InGaZnO4 (amorphous), In atom (bonded to 4 O; to 5 O without the defect; 2.29 Å from the defect) at an O vacancy (charge +2; the missing O was bonded to 2 In and 1 Zn; nearest metals In at 1.9 Å, In at 2.3 Å, Zn at 2.4 Å, Ga at 3.4 Å and Ga at 3.5 Å) / r2SCAN meta-GGA (remark: such values missed their lab check, which had only other elements; a learned potential made the glass; includes a lasting rearrangement of the glass) / indium-115 quadrupolar coupling C_Q 205 MHz / asymmetry ηQ of the quadrupole coupling tensor 0.39